First-principles data

When Zr2CoNiBi2 (P-4m2) is calculated with HSE06, the mean atomic volume is 19.6 A^3/atom.
We ran PBEsol on an Ag atom occupying an In lattice site (site 1 of 4) in CaY<sub>2</sub>In<sub>9</sub> (P4/mmm, No. 123) (sublattice concentration 1/18) and found that its substitution energy E<sub>sub</sub> is 0.16 eV.
When a Sn atom occupying an In lattice site (site 1 of 4) in ordered InP<sub>0.875</sub>As<sub>0.125</sub> (Pmmm, No. 47) (sublattice concentration 1/16) is calculated with PBEsol, the substitution energy E<sub>sub</sub> is -0.17 eV.
When a Sb atom occupying a S lattice site in ordered Mg<sub>0.25</sub>Hg<sub>0.25</sub>Zn<sub>0.5</sub>S (I-42m, No. 121) (sublattice concentration 1/16) is calculated with MACE-MPA-0 (machine-learned potential), the substitution energy E<sub>sub</sub> is 2.47 eV.
We ran r²SCAN on a neutral Al-on-Ga antisite in GaAlBAs3 (Imm2) (54-atom cell) and found that its calculated largest spacing between adjacent energy levels near the Fermi level is 1.019 eV and its calculated energy of the lowest unoccupied state relative to the highest occupied state is 1.019 eV.
We ran HSE06+D3(BJ) on a sheet of ThSe2Cl2 (C2/m) (1 layer) and found that its calculated energy band gap is 2.94 eV.
When Se substituting for As in CrAs2 (Pnn2) (1 in 24) is calculated with LDA (remark: doubtful: it includes the strain energy of another functional's geometry), the substitution energy E<sub>sub</sub> is -0.30 eV.
When CsVS<sub>2</sub> (C2/c, No. 15) is calculated with MS1, the magnetic moment is 0.00 μB/atom.
When CsCl-type ErZn is calculated with PBEsol+U+SOC, the magnetic moment is 1.50 μB/atom.
We ran TM on neutral Zn on the Cd site in ordered Cd<sub>0.5</sub>Zn<sub>0.5</sub>Se (I-42d, No. 122) (32-atom supercell, elemental reference states) (remark: doubtful: it includes the strain energy of another functional's geometry) and found that its E<sub>f</sub> is 0.05 eV.
We ran TPSS on a Bi atom occupying a Si lattice site in Mn<sub>3</sub>Fe<sub>2</sub>Si<sub>3</sub> (P6<sub>3</sub>/mcm, No. 193) (16.7% Bi substitution) and found that its DOS near E<sub>F</sub> (about ±0.4 eV) is 0.692 states/eV per atom, its spin polarization P close to the Fermi level is -35.63 %, its net spin magnetic moment per cell is 24 Bohr magnetons and its maximum spin magnetic moment on a single atom is 3.323 Bohr magnetons.
We ran HSE06@PBE on CdGeO3 (R-3c) and found that its calculated energy band gap is 2.73 eV.